Computed values

TlAlK$_{2}$Te$_{4}$ [I$\bar{4}$2m] / r2SCAN / a: 8.694 Å / c-axis length: 7.288 Å / ρ: 4.943 g/cm3 / average nearest-neighbor distance ⟨d$_{NN}$⟩: 2.932 Å
GeSnS$_{3}$Te [P3m1], -0.5% (0001) biaxial strain / rVV10 (remark: without LO-TO splitting) / highest phonon wavenumber at q = 0 (without LO–TO splitting): 317 1/cm
Au$_{2}$MgF$_{8}$ [C2/m], -3% (001) biaxial strain / rVV10 / calculated lowest direct bandgap: 1.646 eV
Al$_{2}$Ga$_{3}$N$_{3}$P$_{2}$ [R3m], keeping the Ga$_{3}$Al$_{2}$N$_{3}$As$_{2}$ lattice / HSE06 / calculated band gap: 0.00 eV
Nb$_{5}$Ta [Cmmm] / rev-vdW-DF2 / density of states N(E) averaged over approximately E$_{F}$ ± 0.2 eV: 1.437 states/eV per atom
Sn$_{3}$AgSr [I4mm] / AM05+U+SOC / calculated band gap: 0.00 eV
Zn$_{2}$Ru$_{3}$Ta [P4/mmm] / r2SCAN / volume: 14.2 A^3/atom
BiMg$_{2}$Ba$_{4}$AsSb$_{2}$ [Pm] / r2SCAN (remark: without LO-TO splitting) / highest phonon wavenumber at q = 0 (without LO–TO splitting): 263 1/cm
CoLi$_{2}$Sr$_{2}$O$_{2}$S$_{2}$ [I4/mmm], +1.5% uniaxial deformation along [001] / PBEsol / average Poisson strain: -0.280 %
AlZr$_{6}$Ag [P4/mmm], keeping the MgZr$_{6}$Al lattice / r2SCAN / 300 K lattice-scattering resistivity in the basal plane: 87.72 micro-ohm cm / e-ph resistivity at 300 K (I ∥ c): 105.3 micro-ohm cm / dimensionless electron–phonon coupling λ$_{el}$-ph: 0.675 / electronic MFP λ$_{e}$ (T = 300 K): 2.239 nm
Pt$_{8}$Co [I4/mmm], 10 GPa / MEAM (force field) / lowest optical-branch frequency at the BZ center (negative for an imaginary mode): 110.8 1/cm
NiCoTaHf [Amm2] / SevenNet-0 (machine-learned potential) / volume: 15.2 A^3/atom
NaHCl$_{2}$ [Pnnm] / r2SCAN / calculated band gap: 6.42 eV
Hf2GaP [P63/mmc] / PBEsol / calculated band gap: 0.00 eV
Al$_{2}$In$_{4}$AsPSb$_{4}$ [C2], 2 GPa / HSE06 / volume: 29.1 A^3/atom
tetragonal SRO [I4/mcm], -0.5% (110) biaxial strain / PBEsol / lowest optical-branch frequency at the BZ center (negative for an imaginary mode): -71.27 1/cm